Computed values

HSE06-D3(BJ)//r²SCAN+rVV10 run on clean mixed-dimer GaP(001)-(2×4) surface, reaction PH3(g) → PH2* + H* (dissociative adsorption; PH2 goes to the Ga atom and H to the P atom) at the two atoms of one dimer (bare Ga and bare P), 2.36 nm² cell (remark: not checked against measurements) finished: E_ads of the unreacted molecule (negative = bound) = -0.77 eV, reaction energy from separated reactants to product = -1.04 eV
r²SCAN+rVV10 run on RuCpEt(CO)2 adsorbed on bare β-Mo2N(001), coverage 0.69 per nm², intact (remark: partly dissociated, with a bond stretched by over 18%; the surface is metastable, as it has a lower form) finished: surface deformation energy = 1.66 eV, adsorbate distortion energy = 6.48 eV, interaction energy of the deformed adsorbate and surface = -11.59 eV, nonlocal correlation contribution to the adsorption energy (dispersion) = -1.19 eV
RPBE ΔSCF on r²SCAN+rVV10 geometries run on clean NiSi(010) (Pnma setting, b the shortest axis), surface Ni atom (bonded to 4 Si, and to Cl of the adsorbate; 0.3 Å above the adsorbate-free surface's top heavy atom) beside intact adsorbed HfCl4, coverage 0.89 per nm² (remark: its lab check passed, but had no case like this; the thin slab distorts; the surface is metastable, as it has a lower form) finished: Ni 2p3/2 binding energy shift relative to the substrate peak = -0.82 eV
r²SCAN run on H interstitial in amorphous In-Ga-Zn-O (In:Ga:Zn = 3:1:2), charge -1, as a hydroxyl whose O is bonded to Ga at 1.92 Å, Zn at 2.21 Å, In at 2.23 Å, with the next O 1.66 Å from H (remark: a learned potential made the glass; this method's wavenumbers just missed their lab check) finished: O-H stretching frequency in the harmonic approximation = 2923 cm^-1, O–H bond length = 1.007 Å, Bader charge of H = 0.62 e
r²SCAN+rVV10 run on one O atom on unsupported pristine single-layer graphene (remark: bonds of the sheet break open; the atom probably desorbs more easily than it passes) finished: zero-point correction to the barrier to pass through the sheet from where it lands = 0.02 eV
transition-state theory on r²SCAN+rVV10 run on amorphous WO3 with 4.1 OH per nm² (a model of tungsten's native oxide), (cyclopentadienyl)trimethoxohafnium adsorbed, 1.46 nm² cell (remark: not checked against measurements; a structure isn't fully relaxed; one patch of a glass that a learned potential made; the adsorbed molecule has a nearly broken bond) finished: Arrhenius E_des for intact molecular desorption at 250 °C = 1.89 eV, log10 of the prefactor of molecular desorption in s⁻¹ at 250 °C = 22.8, log10 k_des (k_des in s⁻¹) for desorption of the intact molecule at 150 °C = 0.3, log10 k_des (k_des in s⁻¹) for desorption of the intact molecule at 250 °C = 4.6, log10 k_des (k_des in s⁻¹) for desorption of the intact molecule at 350 °C = 7.5, log10 k_des (k_des in s⁻¹) for desorption of the intact molecule at 450 °C = 9.6
r²SCAN with HSE06 band edges run on anatase O₂Ti (I4₁/amd, No. 141), Y(Ti) center (remark: a further charge may be stable; this method missed its lab check) finished: only thermodynamically stable charge state = -1 e
optB86b-vdW on r²SCAN geometries run on NNb (P6̄m2, No. 187), vacancy-mediated Al diffusion, on N's site, paired with a vacancy of N (remark: not checked against measurements) finished: impurity–vacancy binding energy (positive if attractive) = 0.49 eV
r²SCAN-D4//ωB97X-D3(BJ) run on gaseous Rh(acac)(C4H6), name: (acetylacetonato)(butadiene)rhodium (remark: not checked against measurements) finished: ionization energy without geometry relaxation = 7.26 eV, AIE = 7.08 eV, adiabatic electron affinity (EA_a) = 0.30 eV, first VDE of the corresponding monoanion = 1.07 eV
LC-ωPBE-D3(BJ)/SMD//B3LYP-D4 run on Si–C bond cleavage in Si(NH₂)₃-CH₂SiH₃ (a cluster model of SiCN) by HF in aqueous solution, 3 further explicit waters, etchant at 1 mol/L, associative path (remark: this method missed its lab check; the change with temperature is unreliable; probably overstates the barrier, as another protonated group would leave first) finished: log10 of the per-bond transition state theory rate in s⁻¹ at 80 °C in 1 M etchant = -7.8
r²SCAN run on a-In–Ga–Zn–O with cation ratio In:Ga:Zn = 2:1:1, 12 non-hydroxyl O atoms (those within 4 Å of the defect) at interstitial H (charge -1; as a hydroxyl; nearest metals Ga at 2.4 Å, In at 2.7 Å, In at 2.9 Å, Zn at 2.9 Å and In at 3.1 Å) (remark: not checked against measurements; a learned potential made the glass; the structure isn't a minimum in HSE06; it may ionize in a larger cell; metals trap two of the electrons, and in HSE06 such forms are almost never as stable as charge +1; includes a lasting rearrangement of the glass; without the cell's charged background, about 0.2 eV higher per unit of positive charge) finished: mean initial-state ΔEB(O 1s) relative to the same atoms with no defect = -0.25 eV
r²SCAN+rVV10 on rescaled rev-vdW-DF2 geometries run on H absorbed interstitially just under the Al-terminated Al₃Ti(110) surface, 1.4 H atoms/nm², most stable site up to 2.15 Å deep (remark: the same calculation in rev-vdW-DF2 missed its lab check on pure metals) finished: E_abs(H) vs. ½ H₂(g) (exothermic if < 0) = 0.12 eV, energy referenced to hydrogen adsorbed on the surface = 0.29 eV
harmonic transition-state theory on optB88-vdW//rev-vdW-DF2 run on BHI₂* → BHI* + I* on Mo(321) (remark: the same calculation in rev-vdW-DF2 missed its lab check on barriers; no saddle, as the path falls straight to the products; further bonds break past the saddle) finished: log10 of the rate constant of the forward reaction in s⁻¹ at 200 °C = 12.1, log10 of the rate constant of the forward reaction in s⁻¹ at 300 °C = 12.2, log10 of the rate constant of the forward reaction in s⁻¹ at 400 °C = 12.3, log₁₀(k_−1/s⁻¹), reverse step, per site with θ = 1 for each reacting adsorbate, T = 300 °C = -14.2, log10 of the reactive sticking coefficient at 300 °C = 0.0
HSE run on 4H-CSi, Rhᵢ center, in its lowest form at each charge (remark: not checked against measurements) finished: defect relaxation volume in charge state -1 at EF = E_VBM = 16.7 Å3, defect relaxation volume in charge state -1 at EF = E_CBM = 16.3 Å3, strain derivative of the defect formation energy, dE_f/dε, for biaxial tension in the (001) plane, q = -1, EF at the VBM = -399 meV/%, strain sensitivity of the charged-state formation energy at the VBM, q = -1, uniaxial tensile stress along [100], signed per unit tensile strain = -158 meV/%
a collision-limit estimate on CCSD(T)//PBE0-D3(BJ) run on the gas-phase reaction SnMe3Cl → SnMe2Cl + Me (remark: not checked against measurements) finished: upper-bound log10 k(p→∞) at 200 °C, with k in s⁻¹ = -13.5, upper-bound log10 k(p→∞) at 300 °C, with k in s⁻¹ = -7.9, upper-bound log10 k(p→∞) at 400 °C, with k in s⁻¹ = -4.0
HSE run on Au₄Zr (Pnma, No. 62), r2SCAN structure, axes b < a < c finished: a-axis ρ₀λ figure of merit in the constant-mean-free-path approximation = 24.7 ×10⁻¹⁶ Ω m², ρ₀λ product along b (constant mean free path approximation) = 15.8 ×10⁻¹⁶ Ω m², c-axis ρ₀λ figure of merit in the constant-mean-free-path approximation = 26.8 ×10⁻¹⁶ Ω m², ρ0λ from the directionally averaged conductivity in the constant-mean-free-path approximation = 21.3 ×10⁻¹⁶ Ω m²
rev-vdW-DF2 run on reaction Ru(C6H6)(tmm)* + O* → Ru(C6H6)* + CH2C(CH2)CH2O* on Ru(0001), tmm: trimethylenemethane (remark: this method puts whole depositions too far uphill) finished: reaction energy for separately adsorbed reactants and products = -1.55 eV
r²SCAN+rVV10 run on OH-terminated α-cristobalite SiO₂(101) with 4.9 single Si-OH groups per nm², band of the torsion of OH bonded to Mo (one mode per cell) at the reacting site after the step O-MoCl4* + H2O + H2O → O-MoCl3(OH)* + HCl + H2O (earlier: MoCl5 binds at O-H and loses Cl as HCl), 1.6 nm² cell (remark: not checked against measurements; the product may have lower forms) finished: infrared band strength per cell for out-of-plane polarisation = 46 km/mol
binary-encounter-Bethe (BEB) theory on Hartree-Fock orbitals with an ωB97M-V threshold run on gaseous MoH6, name: molybdenum hexahydride (remark: not checked against measurements; Hartree-Fock's electronic state may differ from DFT's) finished: total electron impact ionisation cross-section at 100 eV = 7.89 Å², total electron impact ionisation cross-section at 200 eV = 6.09 Å², total electron impact ionisation cross-section at 500 eV = 3.51 Å², total electron impact ionisation cross-section at 1000 eV = 2.11 Å²
LAK on r²SCAN geometries run on amorphous InGaZnO4, In atom (neighbours O at 2.12, 2.17, 2.21, 2.32 and 2.35 Å; H at 1.87 Å; nearest metal Zn at 3.04 Å; 1.87 Å from the defect) at an O vacancy holding one H (charge 0; as H on metal; the missing O was bonded to 1 In, 1 Ga and 1 Zn; nearest metals In at 1.9 Å, Zn at 2.0 Å, Ga at 2.3 Å, In at 2.8 Å and In at 3.5 Å) (remark: a learned potential made the glass; it may ionize in a larger cell; this form is never the stable one in HSE06) finished: l = 0 component of the spin population in the atom's PAW augmentation sphere = 0.022 electrons, atomic p spin population (PAW sphere) = 0.022 electrons, d-projected spin population within the atomic PAW sphere = 0.005 electrons
r²SCAN+rVV10 run on hydrogenated amorphous silicon nitride (SiN:H) with 20% H (modelled as Si44N62H26), one H2 molecule, at one cell's bottleneck, in a ring of 6 Si and 6 N atoms, centred 1.23 Å from the nearest atom of the undisturbed glass, closest contact H to H 1.65 Å, at the transition state (remark: the glass is a bond-switching model) finished: net Bader charge on the molecule = -0.03 e, intramolecular bond length = 0.735 Å, maximum displacement magnitude among the glass matrix atoms = 0.62 Å, host strain energy = 0.49 eV
r²SCAN-D4//ωB97X-D3(BJ) run on CH₃CF₂CF₂⁺ formation from gas-phase CF₃CF₂CH₃ (e⁻ + CF₃CF₂CH₃ → CH₃CF₂CF₂⁺ + F + 2e⁻), parent molecule: 1,1,1,2,2-pentafluoropropane finished: 0 K thermochemical limit for the reaction = 13.84 eV
rev-vdW-DF2 run on SiF adsorbed on Si-terminated C54-TiSi2(111) precovered with 17.6 Si per nm², 1.36 nm² cell (remark: this method missed its lab check on clean surfaces; the surface itself rearranges; the layer rearranges into a lower form than its reference; an adsorbed state may be short-lived; the layer has a lower arrangement that the search missed; the search may have missed a lower arrangement of the layer) finished: ΔE_ads relative to the clean surface (positive = weaker adsorption) = -0.45 eV
r²SCAN ΔSCF on r²SCAN+rVV10 geometries run on clean RuAl(110), surface Ru atom (bonded to 6 Al and 4 Ru, and to N and Sn of the adsorbate; 0.2 Å above the adsorbate-free surface's top heavy atom; one of 2 alike) beside intact adsorbed Sn(NMe2)4, coverage 1.00 per nm² (remark: its lab check passed, but had no case like this; partly dissociated, with a bond stretched by over 18%; its calibration, in a metal, may not carry over; at best metastable, as a reacted form is lower) finished: ruthenium 3d5/2 electron binding energy below the Fermi level after calibration against a single experimental peak = 279.12 eV
PBEsol + Boltzmann transport run on Al-terminated θ-CuAl2(110) under a thin melt-quenched SiOCH layer, layer of 53 atoms per nm², mean of 2 samples, cut with its top layer 1.35 Å above the next (Al) layer, termination variant 1, 163 Å² surface cell (remark: the same calculation in r2SCAN missed its lab check on pure metals; a learned potential made the layer) finished: surface diffuseness 1 − p (0 = fully specular) = 0.633, surface-scattering contribution to the resistivity–thickness product per surface, thick-film limit, averaged over current directions = 7.90 μΩ cm nm, resistivity increase due to surface scattering times film thickness, per surface, for thick films carrying current along [001] = 7.07 μΩ cm nm, resistivity increase due to surface scattering times film thickness, per surface, for thick films carrying current along [11̄0] = 8.73 μΩ cm nm
r²SCAN+rVV10 run on Cu (111), bare, reaction [C2H4S]H* + RuO4 → [C2H4S]ORuO2(OH)* at a full inhibitor layer of ethanethiol (bound by EtSH → C2H5S* + ½ H2; 6.1 per nm²), 1.48 nm² cell (remark: not checked against measurements; a product has no bond to the surface, and might desorb; other bonds change too) finished: ΔE, separated reactants → adsorbed products = -1.83 eV
r²SCAN run on MgAl2O4 (Fd-3m), (100) surface, spinel structure, 16.2 Å slab, relaxed in the 1×1 cell, a corrugated cut whose sides interlock by 0.22 Å, with O outermost on both sides, for the O atom 1.75 Å below the outermost atom (remark: the slab may have begun to change phase, so it may depend on the thickness) finished: outward relaxation relative to the bulk-terminated position = 0.25 Å, in-plane displacement from the bulk position = 0.28 Å, Bader charge = -1.68 e, d_min(O-Al) = 1.844 Å
transition-state theory on optB88-vdW//r²SCAN+rVV10 run on hydroxylated monoclinic ZrO₂(1̄11) facet bearing 4.5 bridging OH groups per square nanometer, bis(ethylcyclopentadienyl)ruthenium adsorbed on a full inhibitor layer of ethanol (bound by EtOH + OH* → C2H5O* + H2O; 4.5 per nm²), 1.33 nm² cell, gas at 10 Pa (remark: not checked against measurements; with estimated vibrations) finished: log10 of the fractional coverage of physisorbed or chemisorbed intact molecules in equilibrium with the gas at 250 °C, not counting reactions = -6.7
RPBE + defect scattering theory run on Si₂W (I4/mmm, No. 139), off-center Cl on the W site (remark: not checked against measurements; only the initial slope, as a whole at.% may add far less) finished: average residual resistivity per at.% over crystal directions, dilute limit = 93.4 μΩ cm per at.%
LAK on r²SCAN geometries run on amorphous InZnO_x (In/Zn = 1/1), H atom (neighbours In at 1.80 Å (which has 4 O), In at 2.10 Å (5 O); nearest O at 2.54 and 2.78 Å) at an O vacancy holding two H (charge 0; as two H on metals; the missing O was bonded to 2 In and 1 Zn; nearest metals Zn at 1.9 Å, In at 2.0 Å, In at 2.1 Å, In at 3.1 Å and In at 3.4 Å) (remark: such values missed their lab check, which had only other elements; a learned potential made the glass; includes a lasting rearrangement of the glass) finished: C_Q(²H) = 0.066 MHz, asymmetry parameter η of the electric field gradient tensor = 0.07
r²SCAN run on AlNi (Pm3̄m, No. 221), iron on a nickel site at an antiphase domain boundary lying on (110), with a shift of 1/2[1-11], after sliding sideways from the ideal structure (remark: not checked against measurements) finished: ΔE_seg (site adjacent to the fault plane, nearest position, negative = segregation favored) = 0.130 eV, E_seg at the most stable site near the fault, negative for binding = -0.004 eV
RPBE run on Mo substituting for Si at the metastable form of the coincidence interface of tetragonal MoSi2(110) with O-terminated α-quartz SiO2(0001), one antisite atom per 1.59 nm², matched at 9:7 surface cells, rotated by 19°, SiO2 strained by 4.4% and 4% (remark: the same calculation in r2SCAN missed its lab check; an idealized interface, with no sites tried inside the SiO2; the partner has distorted; the clean interface may be only metastable; the conductor would break within itself first; the fracture surfaces are metastable; the bare oxygen-rich face may have a lower form) finished: change in work of separation per antisite atom from the Rice–Wang model, antisite on the MoSi₂ fracture surface, negative for embrittlement = -0.09 eV